First-principles data

TlBi(CO3)2 (C2/c) by r2SCAN meta-GGA -> electric field gradient Vzz at C 3.73 ×10²¹ V/m², quadrupole asymmetry parameter for carbon 0.41
NaInGeSe4 (I-4) by r2SCAN+rVV10 -> electric field gradient Vzz at Se -30.0 ×10²¹ V/m², quadrupole asymmetry parameter for selenium 0.86
trigonal Cs3Sb2Br9 (P-3m1) by r2SCAN+rVV10 -> electric field gradient Vzz at Sb -3.96 ×10²¹ V/m², quadrupole asymmetry parameter for antimony 0.00, Sb quadrupolar coupling magnitude 52.1 MHz, highest nuclear quadrupole resonance frequency of antimony 15.6 MHz
orthorhombic Pd4Ga (Fdd2) by r2SCAN meta-GGA -> electric field gradient Vzz at Ga 2.65 ×10²¹ V/m², quadrupole asymmetry parameter for gallium 0.22, Ga quadrupolar coupling magnitude 11.0 MHz, highest nuclear quadrupole resonance frequency of gallium 5.53 MHz
tetragonal Ru2TaIn (P4/mmm) by r2SCAN meta-GGA -> electric field gradient Vzz at Ru -3.13 ×10²¹ V/m², quadrupole asymmetry parameter for ruthenium 0.36, Ru quadrupolar coupling magnitude 34.8 MHz, highest nuclear quadrupole resonance frequency of ruthenium 10.2 MHz, electric field gradient Vzz at Ta -9.01 ×10²¹ V/m², quadrupole asymmetry parameter for tantalum 0.00
tetragonal MgHfCu2 (P4/mmm) by r2SCAN meta-GGA -> electric field gradient Vzz at Mg -1.00 ×10²¹ V/m², quadrupole asymmetry parameter for magnesium 0.00, Mg quadrupolar coupling magnitude 4.83 MHz, highest nuclear quadrupole resonance frequency of magnesium 1.45 MHz, electric field gradient Vzz at Hf 6.47 ×10²¹ V/m², quadrupole asymmetry parameter for hafnium 0.00
ScMgRh4 (F-43m) by r2SCAN meta-GGA -> electric field gradient Vzz at Sc 0.00 ×10²¹ V/m², electric field gradient Vzz at Mg 0.00 ×10²¹ V/m², electric field gradient Vzz at Rh -1.14 ×10²¹ V/m², quadrupole asymmetry parameter for rhodium 0.00
HgSiPH (P3m1) by r2SCAN+rVV10 -> electric field gradient Vzz at Si -3.02 ×10²¹ V/m², quadrupole asymmetry parameter for silicon 0.00, electric field gradient Vzz at P -5.30 ×10²¹ V/m², quadrupole asymmetry parameter for phosphorus 0.00, electric field gradient Vzz at H 1.27 ×10²¹ V/m², quadrupole asymmetry parameter for hydrogen 0.00
tetragonal Ni7GeSi2 (I4/mmm) by r2SCAN meta-GGA -> electric field gradient Vzz at Ge -2.20 ×10²¹ V/m², quadrupole asymmetry parameter for germanium 0.00, Ge quadrupolar coupling magnitude 10.4 MHz, highest nuclear quadrupole resonance frequency of germanium 1.74 MHz, electric field gradient Vzz at Si 0.00 ×10²¹ V/m²
monoclinic Cu3(SeO3)2Cl2 (C2/m) by r2SCAN+U+rVV10 -> electric field gradient Vzz at Se -35.3 ×10²¹ V/m², quadrupole asymmetry parameter for selenium 0.18, electric field gradient Vzz at Cl 11.7 ×10²¹ V/m², quadrupole asymmetry parameter for chlorine 0.14, Cl quadrupolar coupling magnitude 23.1 MHz, highest nuclear quadrupole resonance frequency of chlorine 11.6 MHz
monoclinic C18H16BNO4 (Cc) by r2SCAN+rVV10 -> electric field gradient Vzz at B -0.59 ×10²¹ V/m², quadrupole asymmetry parameter for boron 0.35, B quadrupolar coupling magnitude 0.577 MHz, highest nuclear quadrupole resonance frequency of boron 0.294 MHz, electric field gradient Vzz at N 2.14 ×10²¹ V/m², quadrupole asymmetry parameter for nitrogen 0.49
Ca2ZnGe2 (C2/m) by r2SCAN meta-GGA -> electric field gradient Vzz at Zn -2.22 ×10²¹ V/m², quadrupole asymmetry parameter for zinc 0.07, Zn quadrupolar coupling magnitude 6.55 MHz, highest nuclear quadrupole resonance frequency of zinc 1.96 MHz
tetragonal Mg2Ir2Al (P4/mbm) by r2SCAN meta-GGA -> electric field gradient Vzz at Mg 2.53 ×10²¹ V/m², quadrupole asymmetry parameter for magnesium 0.66, Mg quadrupolar coupling magnitude 12.2 MHz, highest nuclear quadrupole resonance frequency of magnesium 3.41 MHz, electric field gradient Vzz at Al 6.60 ×10²¹ V/m², quadrupole asymmetry parameter for aluminum 0.00
orthorhombic MgAlF5 (P2_12_12_1) by r2SCAN meta-GGA -> electric field gradient Vzz at Mg -0.48 ×10²¹ V/m², quadrupole asymmetry parameter for magnesium 0.33, Mg quadrupolar coupling magnitude 2.30 MHz, highest nuclear quadrupole resonance frequency of magnesium 0.676 MHz, electric field gradient Vzz at Al -1.17 ×10²¹ V/m², quadrupole asymmetry parameter for aluminum 0.85
Ca4Cu (C2/m) by r2SCAN meta-GGA -> electric field gradient Vzz at Cu 1.94 ×10²¹ V/m², quadrupole asymmetry parameter for copper 0.97, Cu quadrupolar coupling magnitude 10.3 MHz, highest nuclear quadrupole resonance frequency of copper 5.90 MHz
C10H6Br2 (Pnma) by r2SCAN+rVV10 -> electric field gradient Vzz at Br 74.4 ×10²¹ V/m², quadrupole asymmetry parameter for bromine 0.06, Br quadrupolar coupling magnitude 556 MHz, highest nuclear quadrupole resonance frequency of bromine 278 MHz
rhombohedral YCu3S3 (R-3) by r2SCAN meta-GGA -> electric field gradient Vzz at Y 0.134 ×10²¹ V/m², quadrupole asymmetry parameter for yttrium 0.00, electric field gradient Vzz at Cu 1.39 ×10²¹ V/m², quadrupole asymmetry parameter for copper 0.32, Cu quadrupolar coupling magnitude 7.38 MHz, highest nuclear quadrupole resonance frequency of copper 3.75 MHz
chalcopyrite TlCuS2 (I-42d) by r2SCAN meta-GGA -> electric field gradient Vzz at S -7.97 ×10²¹ V/m², quadrupole asymmetry parameter for sulfur 0.46, S quadrupolar coupling magnitude 13.4 MHz, highest nuclear quadrupole resonance frequency of sulfur 6.93 MHz
orthorhombic Ti2Ga3Al (Cmmm) by r2SCAN meta-GGA -> electric field gradient Vzz at Ti 1.64 ×10²¹ V/m², quadrupole asymmetry parameter for titanium 0.66, Ti quadrupolar coupling magnitude 9.79 MHz, highest nuclear quadrupole resonance frequency of titanium 2.00 MHz, electric field gradient Vzz at Al 3.18 ×10²¹ V/m², quadrupole asymmetry parameter for aluminum 0.30
rhombohedral FrGdTe2 (R-3m) by r2SCAN+rVV10 -> electric field gradient Vzz at Fr -27.5 ×10²¹ V/m², quadrupole asymmetry parameter for francium 0.00, electric field gradient Vzz at Gd 1.23 ×10²¹ V/m², quadrupole asymmetry parameter for gadolinium 0.05, Gd quadrupolar coupling magnitude 37.7 MHz, highest nuclear quadrupole resonance frequency of gadolinium 18.9 MHz
YCu2Si2 (P4/nmm) by r2SCAN meta-GGA -> electric field gradient Vzz at Y 3.31 ×10²¹ V/m², quadrupole asymmetry parameter for yttrium 0.00
orthorhombic Sr2CuNiN2 (Pmmm) by r2SCAN meta-GGA -> electric field gradient Vzz at Sr -9.60 ×10²¹ V/m², quadrupole asymmetry parameter for strontium 0.30, Sr quadrupolar coupling magnitude 70.8 MHz, highest nuclear quadrupole resonance frequency of strontium 11.7 MHz, electric field gradient Vzz at Cu -8.90 ×10²¹ V/m², quadrupole asymmetry parameter for copper 0.10
hexagonal LaWGe3 (P6_3/mmc) by r2SCAN meta-GGA -> electric field gradient Vzz at Ge 5.64 ×10²¹ V/m², quadrupole asymmetry parameter for germanium 0.34, Ge quadrupolar coupling magnitude 26.7 MHz, highest nuclear quadrupole resonance frequency of germanium 4.41 MHz
rhombohedral Rb2K2HgBi2 (R-3m) by r2SCAN+rVV10 -> electric field gradient Vzz at Rb 5.27 ×10²¹ V/m², quadrupole asymmetry parameter for rubidium 0.00, Rb quadrupolar coupling magnitude 17.0 MHz, highest nuclear quadrupole resonance frequency of rubidium 8.50 MHz, electric field gradient Vzz at K 0.88 ×10²¹ V/m², quadrupole asymmetry parameter for potassium 0.00
orthorhombic KTl2TaS4 (Pmn2_1) by r2SCAN+rVV10 -> electric field gradient Vzz at Ta 13.9 ×10²¹ V/m², quadrupole asymmetry parameter for tantalum 0.19, Ta quadrupolar coupling magnitude 1066 MHz, highest nuclear quadrupole resonance frequency of tantalum 228 MHz
tetragonal Mg2InAl (I4/mmm) by r2SCAN meta-GGA -> electric field gradient Vzz at Mg 0.02 ×10²¹ V/m², electric field gradient Vzz at In -1.66 ×10²¹ V/m², quadrupole asymmetry parameter for indium 0.00, In quadrupolar coupling magnitude 31.0 MHz, highest nuclear quadrupole resonance frequency of indium 5.16 MHz, electric field gradient Vzz at Al -0.96 ×10²¹ V/m²
trigonal LiMgCrF6 (P-31c) by r2SCAN+U -> electric field gradient Vzz at Li -0.057 ×10²¹ V/m², quadrupole asymmetry parameter for lithium 0.00, Li quadrupolar coupling magnitude 0.055 MHz, highest nuclear quadrupole resonance frequency of lithium 0.028 MHz, electric field gradient Vzz at Mg -0.016 ×10²¹ V/m², quadrupole asymmetry parameter for magnesium 0.00
rhombohedral Ir2Se3 (R-3c) by r2SCAN meta-GGA -> electric field gradient Vzz at Se -10.1 ×10²¹ V/m², quadrupole asymmetry parameter for selenium 0.20
triclinic C17H10BrNO3 (P-1) by r2SCAN+rVV10 -> electric field gradient Vzz at N -10.0 ×10²¹ V/m², quadrupole asymmetry parameter for nitrogen 0.34, N quadrupolar coupling magnitude 4.95 MHz, highest nuclear quadrupole resonance frequency of nitrogen 4.13 MHz, electric field gradient Vzz at Br 74.5 ×10²¹ V/m², quadrupole asymmetry parameter for bromine 0.13
NaCu3TiTe4 (P-43m) by r2SCAN+rVV10 -> electric field gradient Vzz at Te -16.6 ×10²¹ V/m², quadrupole asymmetry parameter for tellurium 0.00
tetragonal CaMg2AsN (P4/mmm) by r2SCAN meta-GGA -> electric field gradient Vzz at Ca -6.85 ×10²¹ V/m², quadrupole asymmetry parameter for calcium 0.00, Ca quadrupolar coupling magnitude 6.76 MHz, highest nuclear quadrupole resonance frequency of calcium 1.45 MHz, electric field gradient Vzz at Mg -5.01 ×10²¹ V/m², quadrupole asymmetry parameter for magnesium 0.07
monoclinic BaAgN (C2/m) by r2SCAN+rVV10 -> electric field gradient Vzz at N 1.14 ×10²¹ V/m², quadrupole asymmetry parameter for nitrogen 0.58, N quadrupolar coupling magnitude 0.562 MHz, highest nuclear quadrupole resonance frequency of nitrogen 0.504 MHz